## CaMg2PBi (P3m1), (11-20) surface, 8.9 Å film
optPBE-vdW results
ionization energy: 4.41 eV